zinc-blende GaP (space group F-43m, no. 216), Ru_Ga
functional: HSE
remark: less sure for a partly filled d or f shell; a charge may not be stable
(2-/-) CTL above the VBM: 2.14 eV
(2-/-) CTL below the CBM: 0.12 eV

hexagonal BN, Ni_B
functional: HSE
remark: less sure for a partly filled d or f shell; the host's gap may be too narrow; this method missed its lab check
(0/+) CTL above the VBM: 0.57 eV
(0/+) CTL below the CBM: 4.94 eV
(-/0) CTL above the VBM: 2.49 eV
(-/0) CTL below the CBM: 3.03 eV

Si2ON2 (space group Cmc21), Ba on Si's site
functional: DD-RSH-CAM
remark: the host's gap may be too wide
(-/0) CTL above the VBM: 3.05 eV
(-/0) CTL below the CBM: 5.06 eV
(2-/-) CTL above the VBM: 4.03 eV
(2-/-) CTL below the CBM: 4.07 eV

beta-Si3N4, Ir_Si, N↑ − N↓ equivalent to 0 μB at q = -3 and 1 μB at q = -4
functional: DD-r²SCAN
remark: an unsure charge correction
(4-/3-) CTL above the VBM: 4.98 eV
(4-/3-) CTL below the CBM: 1.97 eV

Ge adatom defect in free-standing monolayer WSe2 (2H phase)
functional: rev-vdW-DF2
remark: such values missed their lab check
(+/2+) CTL above the VBM: -0.27 eV
(+/2+) CTL below the CBM: 1.87 eV
(+2/+1) transition level referenced to vacuum: -5.58 eV
(0/+) CTL above the VBM: 0.40 eV
(0/+) CTL below the CBM: 1.20 eV
(+1/0) transition level referenced to vacuum: -4.91 eV

diamond cubic Si (space group Fd-3m, no. 227), Al_i, ground-state configuration in each charge state
functional: r²SCAN
remark: one charge would lose its carrier to a band
(+/2+) CTL above the VBM: -0.04 eV
pressure coefficient of ε(+2/+1) − EV: -2 meV/GPa
shift per unit pressure of the (+2/+1) trap depth measured from the conduction band edge, EC − ET: -16 meV/GPa
measured: Si (Fd-3m): defect level above the valence band = 0.17 eV (for Al, interstitial Al, tetrahedral site, double donor (+/++), approximate, DLTS and EPR)

additional copper atom in the amorphous Zn2SiO4 matrix, averaged over the lowest-energy site in each cell
functional: r²SCAN+rVV10 on r²SCAN geometries
remark: not checked against measurements; a learned potential made the glass; a charge between them is left out, as it didn't stay on the guest
(-/+) CTL above the VBM: 2.52 eV

carbon interstitial embedded in the layer of an unsupported 2H-WS2 monolayer
functional: rev-vdW-DF2
remark: the same atoms are lower as another defect; one charge is never the lowest in HSE06 (negative U); such values missed their lab check
(+/2+) CTL above the VBM: 0.10 eV
(+/2+) CTL below the CBM: 1.77 eV
(+2/+1) transition level referenced to vacuum: -5.83 eV
(0/+) CTL above the VBM: -0.23 eV
(0/+) CTL below the CBM: 2.09 eV
(+1/0) transition level referenced to vacuum: -6.16 eV

interstitial O in non-crystalline Ga-Zn oxide of metal ratio Ga:Zn = 5:1, at a site where it rests at charge 0 as a peroxide ion, with O bonded to Ga at 1.82 Å, and O bonded to Zn at 1.92 Å, Ga at 1.92 Å
functional: HSE
remark: a learned potential made the glass; not checked against measurements, and a related check on crystals missed; one site in one model
(2-/0) CTL above the VBM: 1.76 eV

trigonal LiNbO3, Al_Nb
functional: HSE
remark: the host's gap is unsure
(3+/4+) CTL above the VBM: 1.23 eV
(3+/4+) CTL below the CBM: 4.00 eV

wurtzite GaN (space group P63mc, no. 186), V_Ga-Mn_Ga pair, N↑ − N↓ equivalent to 4 μB at q = +1 and 5 μB at q = 0
functional: r²SCAN
remark: the spin is unsure; this method missed its lab check
(0/+) CTL above the VBM: 0.98 eV
(0/+) CTL below the CBM: 1.39 eV

cubic SrTiO3 (space group Pm-3m), Mg on Ti's site
functional: r²SCAN with HSE06 band edges
remark: the host's gap is unsure; the carriers probably lie mostly on the host's atoms
(2-/0) CTL above the VBM: 0.39 eV
(2-/0) CTL below the CBM: 2.94 eV

cubic BAs (space group F-43m), Be on B's site
functional: r²SCAN with HSE06 band edges + a hydrogenic model with r²SCAN's band mass
remark: this method missed its lab check
(-/0) CTL above the VBM: 0.07 eV
(-/0) CTL below the CBM: 1.76 eV

Cu substituting for Mo in free-standing monolayer 2H-MoS2
functional: r²SCAN+rVV10 with spin–orbit coupling
remark: such values missed their lab check
(2-/-) CTL above the VBM: 2.16 eV
(2-/-) CTL below the CBM: -0.43 eV
(-1/-2) transition level referenced to vacuum: -3.97 eV

monoclinic HfO2 (space group P21/c), interstitial Cr
functional: HSE
remark: a lower state may be missing; less sure for a partly filled d or f shell; the host's gap may be too narrow; this method missed its lab check
(3+/4+) CTL above the VBM: 0.55 eV
(3+/4+) CTL below the CBM: 5.13 eV
(2+/3+) CTL above the VBM: 2.00 eV
(2+/3+) CTL below the CBM: 3.68 eV
(+/2+) CTL above the VBM: 3.87 eV
(+/2+) CTL below the CBM: 1.82 eV

tetragonal PbTiO3 (space group P4mm), As on O's site, on the 1b site with 1 Ti neighbours at a mean 1.76 Å
functional: HSE
remark: the host's gap is unsure; not checked against measurements
(-/3+) CTL above the VBM: 1.59 eV
(-/3+) CTL below the CBM: 1.56 eV

monoclinic Al7BN8 (space group Cm, no. 8), Zn_Al, ordered compound, not a random alloy, Wyckoff site 4b, 4 × N at d_avg = 1.90 Å
functional: r²SCAN with HSE06 band edges
remark: a charge may not be stable; the host's gap may be too narrow; this method missed its lab check
(2+/3+) CTL above the VBM: 0.13 eV
(2+/3+) CTL below the CBM: 4.96 eV

beta-Ga2O3, Ag_Ga, ground-state configuration in each charge state
functional: DD-r²SCAN
remark: not checked against measurements
(0/+) CTL above the VBM: 1.52 eV
pressure coefficient of ε(+1/0) − EV: 14 meV/GPa
shift per unit pressure of the (+1/0) trap depth measured from the conduction band edge, EC − ET: 31 meV/GPa

CuAu-I ordered InGaAs2, Nb_Ga, N↑ − N↓ equivalent to 1 μB at q = +1 and 2 μB at q = 0
functional: DD-r²SCAN
(0/+) CTL above the VBM: 0.39 eV
(0/+) CTL below the CBM: 0.26 eV

C-type Y2O3, Al_Y, ground-state configuration in each charge state
functional: r²SCAN
remark: not checked against measurements
(-/0) CTL above the VBM: 4.52 eV
pressure coefficient of ε(0/-1) − EV: 21 meV/GPa
shift per unit pressure of the (0/-1) trap depth measured from the conduction band edge, EC − ET: 7 meV/GPa

rhombohedral YOF (space group R-3m, no. 166), S_O
functional: DD-RSH-CAM
remark: an unsure finite-size correction; the host's gap may be too wide
(2+/6+) CTL above the VBM: 2.73 eV
(2+/6+) CTL below the CBM: 5.80 eV

interstitial Cu in amorphous BN with sp²-hybridized bonding, averaged over the lowest-energy site in each cell
functional: r²SCAN
remark: not checked against measurements; the glass is a bond-switching model; the guest binds to a flaw of the glass in some cells; a charge between them is left out, as it didn't stay on the guest
(-/+) CTL above the VBM: 1.70 eV

monoclinic GaAl7N8 (space group Cm, no. 8), B_Al, ordered compound, not a random alloy, Wyckoff site 4b, 4 × N at d_avg = 1.89 Å
functional: DD-RSH-CAM
(0/2+) CTL above the VBM: 0.61 eV
(0/2+) CTL below the CBM: 5.38 eV

interstitial Fe inside the layer in free-standing monolayer 2H-MoSe2
functional: dielectric-dependent range-separated hybrid r²SCAN
remark: the same atoms are lower as another defect; such values missed their lab check
(0/+) CTL above the VBM: 1.39 eV
(0/+) CTL below the CBM: 1.04 eV
(+1/0) transition level referenced to vacuum: -4.59 eV
(-/0) CTL above the VBM: 1.81 eV
(-/0) CTL below the CBM: 0.62 eV
(0/-1) transition level referenced to vacuum: -4.17 eV

alpha-quartz SiO2 (space group P3221), F on O's site, net spin 1 μB at charge 0 and 0 μB at charge -1, in a metastable form at charge -1
functional: HSE
remark: one charge is never the lowest (negative U)
(-/0) CTL above the VBM: 5.99 eV
(-/0) CTL below the CBM: 1.83 eV

alpha-quartz GeO2 (space group P3121, no. 152), Mo_Ge
functional: r²SCAN with HSE06 band edges
remark: less sure for a partly filled d or f shell; the host's gap may be too narrow
(+/2+) CTL above the VBM: 2.87 eV
(+/2+) CTL below the CBM: 2.61 eV
(0/+) CTL above the VBM: 4.11 eV
(0/+) CTL below the CBM: 1.38 eV

monoclinic HfZrO4 (space group Pc, no. 7), V_O-Al_Zr pair, ordered alloy, lowest-energy configuration for each charge state
functional: DD-r²SCAN
remark: not checked against measurements
(-/0) CTL above the VBM: 4.81 eV
pressure coefficient of ε(0/-1) − EV: 7 meV/GPa
shift per unit pressure of the (0/-1) trap depth measured from the conduction band edge, EC − ET: 7 meV/GPa

freestanding SnO monolayer with one O vacancy
functional: dielectric-dependent range-separated hybrid r²SCAN
remark: such values missed their lab check
(2-/-) CTL above the VBM: 4.31 eV
(2-/-) CTL below the CBM: 1.31 eV
(-1/-2) transition level referenced to vacuum: -2.74 eV

cubic CdS (space group F-43m, no. 216), Al_Cd
functional: r²SCAN with HSE06 band edges + a hydrogenic model with r²SCAN's band mass
remark: this method missed its lab check
(0/+) CTL above the VBM: 2.08 eV
(0/+) CTL below the CBM: 0.03 eV
measured: CdS (P63mc): defect level below the conduction band = 0.03 eV (for Al, donor, on Cd site), defect level below the conduction band = 33 meV (for Al, donor, cation site)

interstitial Pt inside the layer in free-standing monolayer 1T-PtSe2
functional: dielectric-dependent range-separated hybrid r²SCAN
remark: the same atoms are lower as another defect; such values missed their lab check
(0/+) CTL above the VBM: 0.71 eV
(0/+) CTL below the CBM: 1.76 eV
(+1/0) transition level referenced to vacuum: -5.73 eV
(-/0) CTL above the VBM: 1.80 eV
(-/0) CTL below the CBM: 0.67 eV
(0/-1) transition level referenced to vacuum: -4.64 eV

interstitial O in non-crystalline In-Zn oxide of metal ratio In:Zn = 1:1, at a site where it rests at charge 0 as a peroxide ion, with O bonded to In at 2.19 Å, In at 2.23 Å, In at 2.30 Å, and O bonded to Zn at 1.99 Å, In at 2.27 Å
functional: HSE
remark: a learned potential made the glass; not checked against measurements, and a related check on crystals missed; one site in one model; includes a lasting rearrangement of the glass
(2-/0) CTL above the VBM: 1.13 eV

CuAu-ordered GaAlAs2 (space group P-4m2, no. 115), Rh_Ga, chemically ordered alloy
functional: r²SCAN with HSE06 band edges
remark: less sure for a partly filled d or f shell; a charge may not be stable
(+/2+) CTL above the VBM: 0.18 eV
(+/2+) CTL below the CBM: 1.67 eV
(2-/-) CTL above the VBM: 1.81 eV
(2-/-) CTL below the CBM: 0.04 eV